[PET-MAD-S 1.6 (machine-learned potential)] orthorhombic Hf3SeS2 in Cmcm: modulus of rigidity (Hill average) = 96.90 GPa, VRH Young's modulus = 238.9 GPa, highest Γ-point phonon frequency of the simulation cell = 343.5 cm-1, ΔH_mix relative to HfSe (P63/mmc) and HfS (P63/mmc) = 17.73 meV per atom, νH = 0.233, longitudinal wave velocity of the polycrystalline aggregate = 5.115 km s⁻¹